First-principles data

| Formula | Symmetry | Case | Theory | Result |
|---|---|---|---|---|
| TiO$_{2}$ | P6$_{4}$22, hexagonal | ε$_{biax}$ = -3% in the (0001) plane, all other strains zero | PBEsol | E$_{strain}$ 18.30 meV per atom; avg. in-plane stress (+ = tension) -4.936 GPa |
| SnSi$_{3}$ | P$\bar{3}$m1, trigonal | biaxial ε$_{∥}$ = -0.5%, (10$\bar{1}$0) plane | PET-OMat-S (machine-learned potential) | E$_{strain}$ 0.624 meV per atom; avg. in-plane stress (+ = tension) -0.795 GPa |
| wurtzite InN | P63mc | -0.5% biaxial strain in the (11-20) plane | SevenNet-l3i5+D3(BJ) (machine-learned potential) | E$_{strain}$ 0.504 meV per atom; avg. in-plane stress (+ = tension) -1.020 GPa |
| ordered InGa$_{0.5}$Al$_{0.5}$O$_3$ | P-6m2 | -1.5% (0001) biaxial strain | PBE | E$_{strain}$ 5.271 meV per atom; avg. in-plane stress (+ = tension) -4.847 GPa |
| CuAu-I ordered GaInAs$_{2}$ | - | +3% uniaxial strain parallel to [110] | PBEsol | E$_{strain}$ 4.136 meV per atom; axial stress under uniaxial loading (tensile positive) 1.837 GPa |
| PbSnSe$_{2}$ | R$\bar{3}$m, rhombohedral | biaxial ε$_{∥}$ = -1.2%, (10$\bar{1}$0) plane | PBEsol | E$_{strain}$ 2.207 meV per atom; avg. in-plane stress (+ = tension) -1.077 GPa |
| TiVO4 | P21/c | -1.6% uniaxial strain along [100] | PET-OMat-S (machine-learned potential) | E$_{strain}$ 1.767 meV per atom; axial stress under uniaxial loading (tensile positive) -3.345 GPa |
| In3Ga3N4As2 | P3m1 | -1% biaxial strain in the (10-10) plane | PET-OMAD-S (machine-learned potential) | E$_{strain}$ 1.799 meV per atom; avg. in-plane stress (+ = tension) -1.704 GPa |
| Y$_{2}$OTe$_{2}$ | P$\bar{6}$m2, hexagonal | -1% uniaxial strain parallel to [0001] | AM05 | E$_{strain}$ 1.514 meV per atom; axial stress under uniaxial loading (tensile positive) -1.743 GPa |
| B2 RbCl | - | biaxial ε$_{∥}$ = -1.2%, (110) plane | rSCAN | E$_{strain}$ 1.651 meV per atom; avg. in-plane stress (+ = tension) -0.535 GPa |
| spinel In$_{2}$CdSe$_{4}$ | - | +1.6% uniaxial strain parallel to [111] | PBE | E$_{strain}$ 1.378 meV per atom; axial stress under uniaxial loading (tensile positive) 1.081 GPa |
| In$_{4}$PAs$_{3}$ | Pmm2, orthorhombic | biaxial ε$_{∥}$ = +3.6%, (001) plane | PET-OMat-S (machine-learned potential) | E$_{strain}$ 15.68 meV per atom; avg. in-plane stress (+ = tension) 2.314 GPa |